{"formula": "gas-phase dissociative ionization e⁻ + TaMeCl3 → TaCl3 + CH3⁺ + 2 e⁻", "xc": "CCSD(T)//ωB97X-D3(BJ)", "remark": "not checked against measurements; a ground state's spin is unsure", "thermochemical reaction threshold ΔE(0 K) [eV]": 12.56}
{"formula": "formation of the Cl⁺ fragment ion from gaseous SnClBr2⁺ by neutral loss of SnBr2", "xc": "ωB97M-V//ωB97X-D3(BJ)", "remark": "not checked against measurements", "E_diss at 0 K [eV]": 6.56}
{"formula": "pristine (100) surface of TiN", "case": "reaction Ru(C6H6)(chd) → Ru(chd)* + C6H6* (Ru(C6H6)(chd) = (benzene)(1,3-cyclohexadiene)ruthenium) at a full inhibitor layer of aniline (bound by aniline → C6H6N* + ½ H2; 4.5 per nm²), less one molecule per cell,, in-plane cell area 1.78 nm²", "xc": "r2SCAN+rVV10", "remark": "not checked against measurements", "final-state energy with products adsorbed, relative to reactants at infinite separation [eV]": 0.26}
{"formula": "SiGe (F-43m) with Bi on 0.926% of the Ge sites (2.2×10²⁰ cm⁻³)", "case": "ordered alloy, periodic array of neutral dopants, at the undoped r2SCAN lattice, no spin-orbit coupling", "xc": "TASK on r2SCAN geometries", "remark": "not checked against measurements", "M_rms·V_cell for dopant scattering of electrons (q = 0.38 Å⁻¹, states 0.00 eV from Ec) [eV Å³]": 130}
{"formula": "gas-phase reaction Ti(MeCp)(NH2)3 → Ti(MeCp)(NH2)2 + NH2", "xc": "CCSD(T)//PBE0-D3(BJ)", "remark": "not checked against measurements", "bond-breaking enthalpy at 298 K [kJ mol⁻¹]": 323.9}
{"formula": "amorphous Si3N4 with 4.3 NH2 and 4.3 NH per nm²", "case": "butanoic acid adsorbed, 1.16 nm² cell, gas at 10 Pa", "xc": "transition-state theory on HSE06-D3(BJ)//r2SCAN+rVV10", "remark": "not checked against measurements; one patch of a glass that a learned potential made; the slab has a lower form", "log10 of the equilibrium fractional coverage by the intact molecule at 250 °C, ignoring reactions": -3.0}
{"formula": "thermal ALD of NiAl on Al/Ni-terminated NiAl(110) from Ni(CH2CHCH2)2, then Al(CH3)3", "case": "doses: 10 Pa for 2 s then 100 Pa for 10 s, with 5 s purges", "xc": "a mean-field microkinetic model on RPBE//rev-vdW-DF2 (worse than guessing on published processes)", "remark": "this model missed its lab check; growth from the precursor alone may be false; the model has no sink for the precursor's carbon, so any that stays limits growth; the cycles deposit an excess of the co-reactant's metal, with solid C favoured", "net Al growth per cycle at 400 °C [atoms/nm²]": 1.2, "net Ni growth per cycle at 400 °C [atoms/nm²]": 0.00}
{"formula": "oxygen interstitial defect in amorphous In-Ga-Zn oxide of metal composition In:Ga:Zn = 1:3:2", "case": "at a site where it rests at charge 0 as a peroxide ion, with O bonded to Ga at 1.87 Å, Zn at 2.13 Å, In at 2.46 Å, and O bonded to In at 2.18 Å, In at 2.26 Å", "xc": "HISS", "remark": "a learned potential made the glass; not checked against measurements, and a related check on crystals missed; a single hole may be bound too weakly; one site in one model", "effective correlation energy U [eV]": -0.91}